Computed values

formula; symmetry; system; theory; remark; result
FeMnSSe; -; two-dimensional structure; PBEsol; doubtful; work function 4.50 eV
SnSb7; R-3; -; PET-MAD-S 1.6 (machine-learned potential); -; volume 30.3 Å³ per atom